Computed values

crystal & space group & system & theory & remark & shortest Mg–Se separation, defect charge -2 [Å] \\
\hline
cristobalite-like GeSe$_2$ & #122 & interstitial magnesium atom & DD-RSH-CAM & this charge state isn't settled & 2.55 \\